Simulation summary

- bare (111) face of copper, reaction Hf(NMe2)4 → C8H23HfN4* + H* (by C-H scission; Hf(NMe2)4 = tetrakis(dimethylamido)hafnium) at a full inhibitor layer of iodoethane (bound by EtI → C2H5* + I*; 2.7 per nm²), 1.48 nm² cell: r2SCAN+rVV10 (remark: not checked against measurements; the inhibitors move aside, over an unknown barrier) transition-state energy referenced to the reactants at infinite separation 0.12 eV, transition-state energy relative to the adsorbed state 0.87 eV
- amorphous SiO₂ surface bearing 4.1 OH groups per nm², reaction [C2H3O2]* + Zr(NMe2)4 → NMe2* + [C2H3O2]Zr(NMe2)3 (Zr(NMe2)4 = tetrakis(dimethylamido)zirconium) at a full inhibitor layer of acetic acid (bound by AcOH + OH* → C2H3O2* + H2O; 3.4 per nm²), 1.45 nm² cell: optB88-vdW//r2SCAN+rVV10 (remark: not checked against measurements; from a constrained structure, not a true saddle; one patch of a glass that a learned potential made; the slab has a lower form) transition-state energy referenced to the reactants at infinite separation -1.03 eV, transition-state energy relative to the adsorbed state 0.27 eV
- bare (0001) face of ruthenium, reaction Ru(C6H6)(chd) → Ru(chd)* + C6H6* (Ru(C6H6)(chd) = (benzene)(1,3-cyclohexadiene)ruthenium) at a full inhibitor layer of bis(dimethylamino)dimethylsilane (bound by SiMe2(NMe2)2 → SiC6H17N2* + ½ H2; 1.9 per nm²), 1.57 nm² cell: r2SCAN+rVV10 (remark: not checked against measurements; a higher saddle may lie on the way; an unconfirmed saddle; the inhibitors move aside, over an unknown barrier) transition-state energy referenced to the reactants at infinite separation 0.29 eV, transition-state energy relative to the adsorbed state 1.07 eV, increase in TS energy caused by the inhibitor, relative to the uninhibited surface, each at its best site 3.39 eV
- amorphous Al2O3 with 7.2 OH per nm², reaction [CH3O3S]* + MoCl5 → Cl* + [CH3O3S]MoCl4 at a full inhibitor layer of methanesulfonic acid (bound by MeSO3H + OH* → CH3SO3* + H2O; 3.6 per nm²), 1.11 nm² cell: HSE06-D3(BJ)//r2SCAN+rVV10 (remark: not checked against measurements; from a constrained structure, not a true saddle; one patch of a glass that a learned potential made; the slab has a lower form; the true top may be higher) transition-state energy referenced to the reactants at infinite separation 0.12 eV, transition-state energy relative to the adsorbed state 1.35 eV
- hydroxylated monoclinic ZrO₂(1̄11) facet bearing 4.5 bridging OH groups per square nanometer, reaction O-[C5H13O2Si]* + Ru(EtCp)2 → O-Ru(EtCp)* + [C5H13O2Si]EtCp* (Ru(EtCp)2 = bis(ethylcyclopentadienyl)ruthenium) at a full inhibitor layer of trimethoxy(propyl)silane (bound by Si(nPr)(OMe)3 + H* → SiC5H13O2* + CH4O; 2.3 per nm²), less one molecule per cell,, 1.33 nm² cell: rev-vdW-DF2//r2SCAN+rVV10 (remark: not checked against measurements) transition-state energy referenced to the reactants at infinite separation 2.80 eV, transition-state energy relative to the adsorbed state 3.82 eV, ΔEr for forming the adsorbed products from the non-interacting reactants 2.68 eV
- amorphous Ta₂O₅ surface bearing 4.7 OH groups per nm², reaction O-H* + MoO2Cl2 → O-MoO2Cl* + HCl at a full inhibitor layer of (dimethylamino)trimethylsilane (bound by SiMe3(NMe2) + H* → SiC3H9* + C2H7N; 3.9 per nm²), less one molecule per cell,, 1.27 nm² cell: optB88-vdW//r2SCAN+rVV10 (remark: not checked against measurements; one patch of a glass that a learned potential made; the slab has a lower form) transition-state energy referenced to the reactants at infinite separation 0.04 eV, transition-state energy relative to the adsorbed state 0.86 eV, increase in TS energy caused by the inhibitor, relative to the uninhibited surface, each at its best site 1.30 eV, ΔEr for forming the adsorbed products from the non-interacting reactants -0.67 eV, overall reaction energy, separated reactants to separated products -0.32 eV
- amorphous Si3N4 with 4.3 NH2 and 4.3 NH per nm², reaction N-[C4H8O]* + Ru(EtCp)2 → N-Ru(EtCp)* + [C4H8O]EtCp* (Ru(EtCp)2 = bis(ethylcyclopentadienyl)ruthenium) at a full inhibitor layer of butanal (bound by butanal → C4H8O*; 0.9 per nm²), 1.16 nm² cell: r2SCAN+rVV10 (remark: not checked against measurements; a structure isn't fully relaxed; from a constrained structure, not a true saddle; its edge-sharing tetrahedra may be unusually reactive; one patch of a glass that a learned potential made; the slab has a lower form) transition-state energy referenced to the reactants at infinite separation 4.91 eV, transition-state energy relative to the adsorbed state 5.98 eV
- bare (110) face of tungsten, reaction [C6H13S]* + MoCl5 → Cl* + [C6H13S]MoCl4 at a full inhibitor layer of hexanethiol (bound by HexSH → C6H13S* + ½ H2; 6.1 per nm²), less one molecule per cell,, 1.48 nm² cell: optB88-vdW//r2SCAN+rVV10 (remark: not checked against measurements; from a constrained structure, not a true saddle; the reference layer relaxed to a lower form; the top may be a constrained point on the way into the layer) transition-state energy referenced to the reactants at infinite separation -0.44 eV
- amorphous Si₃₀B₈O₇₂ (borosilicate glass, 4 B : 15 Si), reaction Si-O + H2O → Si-OH + H-O of one molecule with one Si-O bond, at one 1.63 Å bond picked as typical, with the attacked Si bonded to 4 O, and the leaving O to 2 Si at an angle of 124° to the bond: r2SCAN on r2SCAN+rVV10 geometries (remark: barely checked against measurements; the glass is a bond-switching model; probably about 0.2 eV too low, to judge by coupled cluster on molecules; a higher saddle may lie on the way) TS energy (relative to the isolated molecule and bare glass) 1.41 eV, energy barrier relative to the most stable pre-reaction complex at the bond 1.85 eV
- hydrogenated amorphous silicon, with 10% H (modelled as H12Si108), reaction Si-H + H2O → Si-OH + H2 of one molecule with one Si-H bond, lowest found in a search over such bonds: PBE0-D3(BJ) on r2SCAN+rVV10 geometries (remark: barely checked against measurements; a learned potential made the glass; some cells of the glass have a lower form; probably about 0.2 eV too low, to judge by coupled cluster on molecules) TS energy (relative to the isolated molecule and bare glass) 1.25 eV
- amorphous HfO2 with 6.7 OH per nm², reaction [C6H6N]* + Ru(tmm)(CO)3 → [C6H6N]Ru(tmm)(CO)2* + CO (Ru(tmm)(CO)3 = tricarbonyl(trimethylenemethane)ruthenium) at a full inhibitor layer of aniline (bound by aniline + OH* → C6H6N* + H2O; 4.2 per nm²), 1.19 nm² cell: ωB97M-V//r2SCAN+rVV10 (remark: not checked against measurements; from a constrained structure, not a true saddle; one patch of a glass that a learned potential made) transition-state energy referenced to the reactants at infinite separation 3.69 eV, transition-state energy relative to the adsorbed state 4.22 eV
- bare Mo(110), reaction GaMe3 → C3H8Ga* + H* (by C-H scission; GaMe3 = trimethylgallium), 1.12 nm² cell: optB88-vdW//r2SCAN+rVV10 (remark: r2SCAN+rVV10 missed its lab check on barriers) transition-state energy referenced to the reactants at infinite separation -1.07 eV
- p-OSG (SiCOH) with 2 CH3 per 3 Si (cell composition Si₂₇C₁₈O₄₅H₅₄), reaction Si-CH3 + H2 → Si-H + CH4 of one molecule with one Si-CH3 bond, mean over 3 typical bonds: PBE0-D3(BJ) on r2SCAN+rVV10 geometries (remark: barely checked against measurements; the glass is a bond-switching model; probably about 0.2 eV too low, to judge by coupled cluster on molecules) TS energy (relative to the isolated molecule and bare glass) 2.99 eV, energy barrier relative to the most stable pre-reaction complex at the bond 3.08 eV